orthorhombic boron nitride (Fmm2) was studied in HSE06@PBE, where its theoretical band gap Eg equals 4.61 eV. Measurements on BN (hexagonal, P63/mmc) find a band gap of 5.96 eV (indirect).

Within optB88-vdW, the neutral V_Zr defect in rhombohedral Hf2Zr2CN3 (R-3m) (supercell size: 32 atoms) is found to have a density of electronic states g(E) within roughly 0.4 eV on either side of the Fermi level of 0.239 states/eV per atom.

Within DFT-PBE, a (100)-oriented tetragonal WGeSi surface (I4mm) (4.9 Å slab) is found to have a workfunction of 4.78 eV.

Within DFT-PBEsol, a (11-20)-oriented rhombohedral GaBAs2 surface (R3m) (5.5 Å slab) is found to have a surface energy per unit area of 0.70 J m-2.

Within DFT-PBE, the (110) face of nantokite (copper(I) chloride) (13.1 Å slab) is found to have an electron affinity (EA) of 4.05 eV.

a (010)-oriented orthorhombic tantalum pentoxide surface (Pmmn) (19.5 Å slab) was studied in HSE06@PBE, where its theoretical band gap Eg equals 2.85 eV. Experimentally, bulk Ta2O5 (phase not stated) has a band gap of 3.9 eV.

Within DFT-PBEsol, a (100)-oriented tetragonal Sr2RuNbO6 surface (I4/m) (5.6 Å slab) is found to have a nearest-neighbor distance averaged over all atoms of 1.991 Å, a geometric slab thickness excluding atomic radii of 5.060 Å and a shortest interatomic contact of 1.812 Å.

The Sb_Se defect in trigonal TaWS3Se (P3m1) (1-in-4 replacement) was studied in r²SCAN+rVV10, where its density of electronic states g(E) within roughly 0.4 eV on either side of the Fermi level equals 0.526 states/eV per atom.

Within optB88-vdW, trigonal palladium ditelluride (P-3m1) (remark: doubtful: it includes the strain energy of another functional's geometry) is found to have an E_f of -0.21 eV/atom. As measured, it has a formation enthalpy of -75.75 kJ/mol, or -0.2617 eV/atom (298.15 K, solution calorimetry).

a (001)-oriented orthorhombic barium monosilicide surface (Cmcm) (22.5 Å slab) was studied in DFT (LDA), where its surface energy per unit area equals 0.74 J m-2.

Within DFT (r2SCAN), tetragonal FeCoB2 (I-4m2) (remark: doubtful: it includes the strain energy of another functional's geometry) is found to have an E_f of -0.27 eV/atom.

a (100)-oriented rutile germanium dioxide surface (8.9 Å slab) was studied in DFT (LDA) (remark: doubtful: it includes the strain energy of another functional's geometry), where its surface energy per unit area equals 1.40 J m-2.